Simulation summary

Boltzmann equation in PET-MAD, on a structure that the potential relaxed and DFT didn't predicts that RhAlB₂O₆ (R-3) (temperature: 300) has a share of the lattice thermal conductivity that is tunnelling between modes at 300 K by the Boltzmann equation in a learned potential of 1 %, a share of the heat-carrying phonons' scattering that is by four-phonon collisions at 300 K by the Boltzmann equation in a learned potential of 2 % and a free path beyond which half of the heat is carried at 300 K by the Boltzmann equation in a learned potential of 95.8 nm.
Boltzmann equation in PET-MAD, on a structure that the potential relaxed and DFT didn't predicts that Sn₂SrSe₄ (Ama2) (temperature: 300) has a share of the lattice thermal conductivity that is tunnelling between modes at 300 K by the Boltzmann equation in a learned potential of 50 %, a share of the heat-carrying phonons' scattering that is by four-phonon collisions at 300 K by the Boltzmann equation in a learned potential of 12 % and a free path beyond which half of the heat is carried at 300 K by the Boltzmann equation in a learned potential of 1.8 nm.
Boltzmann equation in PET-MAD, on a structure that the potential relaxed and DFT didn't gives BaBrCl (Amm2) (temperature: 300) a share of the lattice thermal conductivity that is tunnelling between modes at 300 K by the Boltzmann equation in a learned potential of 31 %, a share of the heat-carrying phonons' scattering that is by four-phonon collisions at 300 K by the Boltzmann equation in a learned potential of 18 % and a free path beyond which half of the heat is carried at 300 K by the Boltzmann equation in a learned potential of 6.4 nm.
Boltzmann equation in PET-MAD, on a structure that the potential relaxed and DFT didn't predicts that TiBe₂O₄ (Fdd2) (temperature: 300) has a share of the lattice thermal conductivity that is tunnelling between modes at 300 K by the Boltzmann equation in a learned potential of 5 %, a share of the heat-carrying phonons' scattering that is by four-phonon collisions at 300 K by the Boltzmann equation in a learned potential of 2 % and a free path beyond which half of the heat is carried at 300 K by the Boltzmann equation in a learned potential of 32.6 nm.
Boltzmann equation in PET-MAD, on a structure that the potential relaxed and DFT didn't gives RuP₂ (ruthenium diphosphide) (Pnnm) (temperature: 300, grain: 50) a share of the lattice thermal conductivity that is tunnelling between modes at 300 K by the Boltzmann equation in a learned potential of 0.0 %, a share of the heat-carrying phonons' scattering that is by four-phonon collisions at 300 K by the Boltzmann equation in a learned potential of 5 %, a free path beyond which half of the heat is carried at 300 K by the Boltzmann equation in a learned potential of 51.5 nm and a mean lattice thermal conductivity in grains of 50 nm at 300 K by the Boltzmann equation in a learned potential of 10.84 W/(m K).
Boltzmann equation in PET-MAD, on a structure that the potential relaxed and DFT didn't predicts that MoGa₂O₆ (P4₂/mnm) (temperature: 300) has a share of the lattice thermal conductivity that is tunnelling between modes at 300 K by the Boltzmann equation in a learned potential of 18 %, a share of the heat-carrying phonons' scattering that is by four-phonon collisions at 300 K by the Boltzmann equation in a learned potential of 8 % and a free path beyond which half of the heat is carried at 300 K by the Boltzmann equation in a learned potential of 6.2 nm.
Boltzmann equation in PET-MAD, on a structure that the potential relaxed and DFT didn't predicts that PtZnF₆ (R-3) (temperature: 300) has a share of the lattice thermal conductivity that is tunnelling between modes at 300 K by the Boltzmann equation in a learned potential of 6 %, a share of the heat-carrying phonons' scattering that is by four-phonon collisions at 300 K by the Boltzmann equation in a learned potential of 10 % and a free path beyond which half of the heat is carried at 300 K by the Boltzmann equation in a learned potential of 19.7 nm.
Boltzmann equation in PET-MAD, on a structure that the potential relaxed and DFT didn't predicts that TcCa₂AgO₆ (P2₁/c) (temperature: 300) has a share of the lattice thermal conductivity that is tunnelling between modes at 300 K by the Boltzmann equation in a learned potential of 34 %, a share of the heat-carrying phonons' scattering that is by four-phonon collisions at 300 K by the Boltzmann equation in a learned potential of 12 % and a free path beyond which half of the heat is carried at 300 K by the Boltzmann equation in a learned potential of 6.6 nm.
Boltzmann equation in PET-MAD, on a structure that the potential relaxed and DFT didn't gives Li₂NaPS₄ (Pna2₁) (temperature: 300) a share of the lattice thermal conductivity that is tunnelling between modes at 300 K by the Boltzmann equation in a learned potential of 25 %, a share of the heat-carrying phonons' scattering that is by four-phonon collisions at 300 K by the Boltzmann equation in a learned potential of 15 % and a free path beyond which half of the heat is carried at 300 K by the Boltzmann equation in a learned potential of 18.3 nm.
Boltzmann equation in PET-MAD, on a structure that the potential relaxed and DFT didn't predicts that RhNaO₂ (R-3m) (temperature: 300, grain: 20) has a share of the lattice thermal conductivity that is tunnelling between modes at 300 K by the Boltzmann equation in a learned potential of 1 %, a share of the heat-carrying phonons' scattering that is by four-phonon collisions at 300 K by the Boltzmann equation in a learned potential of 9 %, a free path beyond which half of the heat is carried at 300 K by the Boltzmann equation in a learned potential of 68.8 nm and a mean lattice thermal conductivity in grains of 20 nm at 300 K by the Boltzmann equation in a learned potential of 10.62 W/(m K).
Boltzmann equation in PET-MAD, on a structure that the potential relaxed and DFT didn't predicts that Hf₂PtSe₆ (P-3m1) (temperature: 300) has a share of the lattice thermal conductivity that is tunnelling between modes at 300 K by the Boltzmann equation in a learned potential of 1 %, a share of the heat-carrying phonons' scattering that is by four-phonon collisions at 300 K by the Boltzmann equation in a learned potential of 7 % and a free path beyond which half of the heat is carried at 300 K by the Boltzmann equation in a learned potential of 70.2 nm.
Boltzmann equation in PET-MAD, on a structure that the potential relaxed and DFT didn't gives Pt₃SrSe₄ (P4/m) (temperature: 300) a share of the lattice thermal conductivity that is tunnelling between modes at 300 K by the Boltzmann equation in a learned potential of 1 %, a share of the heat-carrying phonons' scattering that is by four-phonon collisions at 300 K by the Boltzmann equation in a learned potential of 9 % and a free path beyond which half of the heat is carried at 300 K by the Boltzmann equation in a learned potential of 33.6 nm.
Boltzmann equation in PET-MAD, on a structure that the potential relaxed and DFT didn't gives wolframite-type magnesium tungstate (temperature: 300) a share of the lattice thermal conductivity that is tunnelling between modes at 300 K by the Boltzmann equation in a learned potential of 5 %, a share of the heat-carrying phonons' scattering that is by four-phonon collisions at 300 K by the Boltzmann equation in a learned potential of 4 % and a free path beyond which half of the heat is carried at 300 K by the Boltzmann equation in a learned potential of 22.9 nm.
Boltzmann equation in PET-OMAD, on a structure that the potential relaxed and DFT didn't gives HfRb₂As₂ (Ibam) (temperature: 300) a share of the lattice thermal conductivity that is tunnelling between modes at 300 K by the Boltzmann equation in a learned potential of 12 %, a share of the heat-carrying phonons' scattering that is by four-phonon collisions at 300 K by the Boltzmann equation in a learned potential of 20 % and a free path beyond which half of the heat is carried at 300 K by the Boltzmann equation in a learned potential of 6.4 nm.
Boltzmann equation in PET-MAD, on a structure that the potential relaxed and DFT didn't gives ScAuS₂ (P6₃/mmc) (temperature: 300) a share of the lattice thermal conductivity that is tunnelling between modes at 300 K by the Boltzmann equation in a learned potential of 1 %, a share of the heat-carrying phonons' scattering that is by four-phonon collisions at 300 K by the Boltzmann equation in a learned potential of 9 % and a free path beyond which half of the heat is carried at 300 K by the Boltzmann equation in a learned potential of 47.6 nm.
Boltzmann equation in PET-MAD, on a structure that the potential relaxed and DFT didn't gives BeAg₂SiO₄ (I-4) (temperature: 300) a share of the lattice thermal conductivity that is tunnelling between modes at 300 K by the Boltzmann equation in a learned potential of 15 %, a share of the heat-carrying phonons' scattering that is by four-phonon collisions at 300 K by the Boltzmann equation in a learned potential of 22 % and a free path beyond which half of the heat is carried at 300 K by the Boltzmann equation in a learned potential of 2.6 nm.